Computed values

ordered Cd$_{0.25}$Hg$_{0.25}$Zn$_{0.5}$Te [Pmm2] (ordering with Pm symmetry, 62% of pairs unlike) was studied in CAM-B3LYP, where its theoretical band gap equals 3.65 eV. BaSr$_2$Hg$_4$ intermetallic [Immm] (-3% equibiaxial strain in (001)) was studied in HSE06, where its theoretical band gap equals 0.00 eV. Y$_2$Mn$_2$CSi$_2$ [C2/m] (nonmagnetic calculation) was studied in PBEsol, where its theoretical band gap equals 0.00 eV. Within HSE06, HgBe$_3$S$_3$Te [P3m1] is found to have a theoretical band gap of 1.33 eV. Within LDA, Cs$_3$RbOI$_2$ [Immm] (+1% equibiaxial strain in (001)) is found to have a theoretical band gap of 0.78 eV. Within HSE06, RhAgNiAl$_5$ intermetallic [P3m1] (under 6 GPa pressure) is found to have a theoretical band gap of 0.00 eV. Within revTPSS, ilmenite-type zinc metatitanate [R$\bar{3}$] is found to have a theoretical band gap of 3.27 eV. When it is measured, the band gap is 3.1 eV. Within HSE06, Cu$_2$CdSiS$_2$Te$_2$ [C2] is found to have a theoretical band gap of 1.63 eV. ordered Ga$_{0.75}$Al$_{0.125}$In$_{0.125}$As$_{0.875}$Sb$_{0.125}$ [Cm] (uniaxial [001] strain of -0.5%) was studied in optB86b-vdW, where its theoretical band gap equals 0.20 eV. Within HSE06, Ni2In-type barium fluoride (under 4 GPa pressure) is found to have a theoretical band gap of 7.91 eV. Experimentally, BaF2 (Fm-3m) at ambient pressure has a band gap of 10.5 eV. Within r²SCAN, Pb$_3$ZnSTe$_3$ [R3m] (with the lattice vectors of Cd$_3$ZnSTe$_3$) (remark: doubtful: a control may not isolate what it is meant to, or may not be quite as described) is found to have a theoretical band gap of 0.70 eV. Ge$_3$S$_5$Te [P3m1] was studied in HSE06, where its theoretical band gap equals 0.00 eV. Within HSE06, Mn$_3$Pt$_5$ intermetallic [P2/m] (+1% equibiaxial strain in (001)) is found to have a theoretical band gap of 0.00 eV. Ag$_2$PbSiO$_4$ [I$\bar{4}$] (under 12 GPa pressure) was studied in AM05, where its theoretical band gap equals 1.40 eV. Within LAK, hafnium germanate [Cm] is found to have a theoretical band gap of 3.71 eV. SnSeO [P3$_1$] (+0.5% equibiaxial strain in (0001)) was studied in B1WC, where its theoretical band gap equals 2.02 eV.